Calculated properties

| formula | symmetry | system | method | computed energy of the lowest unoccupied state relative to the highest occupied state [eV] |
|---|---|---|---|---|
| In₂AlAs₂Sb | P3m1 | neutral As-on-Sb antisite (As_Sb), 24-atom cell | r2SCAN meta-GGA | 0.030 |
| Ga₂Al₄PAs₅ | P3m1 | neutral missing Al atom (V_Al) (site 4 of 4), 36-atom cell | r2SCAN meta-GGA | 0.000 |